[PBEsol] Zn8Ir4Ca (I4/mmm, no. 139): enthalpy of formation = -0.28 eV per atom
[HSE06] InZnAsSe (R3m, no. 160): enthalpy of formation = -0.57 eV per atom